First-principles data

Formula  Symmetry  Functional  Result
Na2Cr2SiS6  C2/m  r²SCAN  separation of the two highest valence bands in the VBM spin channel 0.00 eV
BiMgPuO6  P-31c  r²SCAN  separation of the two highest valence bands in the VBM spin channel 0.00 eV
orthorhombic EuI2  Pbca, no. 61  r²SCAN+rVV10  separation of the two highest valence bands in the VBM spin channel 0.00 eV; absolute energy difference between the majority- and minority-spin VBMs 2.41 eV
RbOsOCl4  C2/m  r²SCAN+rVV10  separation of the two highest valence bands in the VBM spin channel 0.04 eV
monoclinic Ag3RuBr2F6  C2/m, no. 12  r²SCAN  separation of the two highest valence bands in the VBM spin channel 0.03 eV
Sr3Mn2HfO9  P-3m1  r²SCAN+U  separation of the two highest valence bands in the VBM spin channel 0.01 eV
Cs2NaCmF6  Fm-3m  r²SCAN  separation of the two highest valence bands in the VBM spin channel 0.00 eV; absolute energy difference between the majority- and minority-spin VBMs 2.62 eV
CsLi3Np2S6  C2/m  r²SCAN+rVV10  separation of the two highest valence bands in the VBM spin channel 0.24 eV
CrSO4·5H2O  P-1  r²SCAN+U+rVV10  separation of the two highest valence bands in the VBM spin channel 0.12 eV
monoclinic TlMnAuCl6  C2, no. 5  r²SCAN+U+rVV10  separation of the two highest valence bands in the VBM spin channel 0.08 eV
trigonal Ra3Ta2VO9  P-3m1, no. 164  r²SCAN+U  separation of the two highest valence bands in the VBM spin channel 0.08 eV
tetragonal Ba2UF8  I4/mmm, no. 139  r²SCAN+U  separation of the two highest valence bands in the VBM spin channel 0.05 eV
cubic Cs2ZnMnF6  Fm-3m, no. 225  r²SCAN+U  separation of the two highest valence bands in the VBM spin channel 0.28 eV
monoclinic LiTlFe2Br8  C2/m, no. 12  r²SCAN+U+rVV10  separation of the two highest valence bands in the VBM spin channel 0.00 eV
monoclinic CoNb2O6  C2/m, no. 12  r²SCAN+U  separation of the two highest valence bands in the VBM spin channel 0.13 eV
orthorhombic FrFe2Te3  Cmcm, no. 63  r²SCAN+rVV10  separation of the two highest valence bands in the VBM spin channel 0.00 eV
rhombohedral KNa2CeBr6  R3, no. 146  r²SCAN+U  separation of the two highest valence bands in the VBM spin channel 1.40 eV; absolute energy difference between the majority- and minority-spin VBMs 1.40 eV
tetragonal Ac2MnO2Se2  P-4m2, no. 115  r²SCAN  separation of the two highest valence bands in the VBM spin channel 0.00 eV
monoclinic V2OF4  C2/c, no. 15  r²SCAN+U  separation of the two highest valence bands in the VBM spin channel 0.00 eV
triclinic YFe2O4  P-1, no. 2  r²SCAN+U  separation of the two highest valence bands in the VBM spin channel 0.02 eV
NaHgMnCl6  C2/c  r²SCAN+U+rVV10  separation of the two highest valence bands in the VBM spin channel 0.00 eV
orthorhombic Ra2HoCu2CoO7  Pmmm, no. 47  r²SCAN+U  separation of the two highest valence bands in the VBM spin channel 0.01 eV
FeSi64  P-43m  r²SCAN  separation of the two highest valence bands in the VBM spin channel 0.00 eV
double perovskite NaLa2OsO6  -  r²SCAN  separation of the two highest valence bands in the VBM spin channel 0.03 eV